CCoMgNi$_{2}$ (P4/mmm), neutral cobalt-site vacancy (VCo), 30-atom supercell, referenced to the pure elements by DFT-PBEsol -> defect formation energy 1.1 eV
V6Ga2CN (C2/m) by SCAN (remark: doubtful: it includes the strain energy of another functional's geometry) -> energy of mixing from V3GaC and V3GaN in the Cmcm structure -1.945 meV/atom
BaO$_{6}$Sr$_{2}$Zn$_{3}$ (C2) by rigid-ion Morse (force field) -> bulk modulus 79 GPa
GeSn$_{2}$Te$_{4}$ (P$\bar{1}$), aluminum atom occupying a tin lattice site (AlSn), substituted fraction x = 1/10 by MACE-MPA-0 (machine-learned potential) -> substitution energy -0.3 eV
Al$_{3}$Co$_{2}$Pt (P4/mmm) by DFT-r2SCAN -> lattice constant a 2.802 Å, lattice constant c 9.414 Å, density 8.851 g/cm³, mean distance to the nearest neighbour 2.492 Å, shortest distance between two atoms 2.453 Å
ilmenite lithium metaniobate by WC (remark: doubtful: it includes the strain energy of another functional's geometry) -> energy of formation -2.6 eV/atom; vs measured: LiNbO3 (R3c): formation enthalpy -1338 kJ/mol, or -2.774 eV/atom
CoGa$_{2}$Ti$_{6}$ (P$\bar{6}$2m), manganese atom occupying a titanium lattice site (MnTi) (14-fold site), x_Mn = 16.7% by DFT-r2SCAN (remark: doubtful: a missing or small moment may come from starting with too little spin, or none) -> lattice constant a 7.070 Å, lattice constant c 3.135 Å, mean distance from the doped site to its 2 nearest neighbours 2.464 Å, change in volume per atom -4.757 %
PtPdNi2 (R-3m) by SevenNet-0 (machine-learned potential) -> elastic constant C44 51.21 GPa, Poisson's ratio (Hill average) 0.364, longitudinal speed of sound in a polycrystal 4.721 km/s, transverse speed of sound in a polycrystal 2.182 km/s, elastic Debye temperature 307.8 K
Nb3Au (Pm-3n), Zr substituting for Nb, 1 in 24 by r2SCAN+D3(BJ)-ATM -> density of states within about 0.4 eV of the Fermi level 1.113 states/eV per atom
Cu$_{2}$Pt$_{3}$ (P$\bar{3}$m1) by DFT (LDA) (remark: doubtful: it includes the strain energy of another functional's geometry) -> energy of formation -0.1 eV/atom
Rh$_{5}$Sr$_{2}$Zn$_{5}$ (Pmmm), neutral rhodium-site vacancy (VRh) (next to 3 Rh and 5 Zn), supercell of 24 atoms by DFT-HSE06 -> density of states within about 0.4 eV of the Fermi level 0.372 states/eV per atom
BaIn$_{5}$Pt (P4/mmm), neutral barium-site vacancy (VBa), supercell of 28 atoms by DFT-HSE06 -> density of states within about 0.4 eV of the Fermi level 0.343 states/eV per atom
AlNiSc (P31m), neutral nickel-site vacancy (VNi) (6-fold site), 27-atom supercell, referenced to the pure elements by DFT-r2SCAN -> defect formation energy 1.2 eV
La2PtZn3Ga4 (P-4m2), neutral Ga vacancy (site 2 of 3), 40-atom cell by DFT-r2SCAN -> mean outward shift of the defect site's first shell of neighbours -0.063 Å, largest shift of a host atom 0.073 Å
Ir$_{2}$La$_{5}$O$_{12}$ (C2/m) by DFT-HSE06 (remark: doubtful: a missing or small moment may come from starting with too little spin, or none) -> density of states within about 0.4 eV of the Fermi level 0.171 states/eV per atom
(10$\bar{1}$1) Ag$_{2}$Pt surface (P$\bar{3}$m1), 11.4-Å-thick slab by EAM (force field) -> surface energy 1.5 J/m2
ordered In$_{0.75}$Ga$_{0.25}$Se (Cm), sheet, 1 monolayer by TASK (remark: doubtful) -> ionization energy 6.1 eV
ε-Al$_{8}$Fe$_{5}$, zinc atom occupying an iron lattice site (ZnFe) (13-fold site), substituted fraction x = 1/10 by PBEsol+DMFT -> largest lasting moment of a d shell in the paramagnet 1.279 μB, largest instantaneous moment of a d shell 2.044 μB
(010) Al$_{2}$AsGaP$_{2}$ surface (Imm2), 3.9-Å-thick slab by HSE06@PBE -> theoretical band gap 2.8 eV
CeO$_{6}$Ti$_{2}$ (P$\bar{3}$1m), neutral fluorine at an interstitial site (F$_{i}$), supercell of 27 atoms by DFT-PBEsol -> largest shift of a host atom 1.345 Å
W4Os8Ga3Sn (I4/mmm) by DFT-PBEsol -> volume 15 Å³/atom
wurtzite GaP (P63mc), Te substituting for Ga, 1 in 18 by DFT-r2SCAN -> lattice constant a 3.867 Å, lattice constant c 6.412 Å, mean distance from the doped site to its 4 nearest neighbours 2.693 Å, change in volume per atom 2.573 %
(11$\bar{2}$0) C$_{2}$Sc$_{4}$SeSn surface (P$\bar{6}$m2), 6.8-Å-thick slab by DFT-HSE06 (remark: doubtful: it includes the strain energy of another functional's geometry) -> surface energy 1.4 J/m2
(11$\bar{2}$0) AuInPd$_{2}$Sc$_{4}$ surface (R$\bar{3}$m), 4.7-Å-thick slab by DFT-HSE06 -> density of states within about 0.2 eV of the Fermi level 0.651 states/eV per atom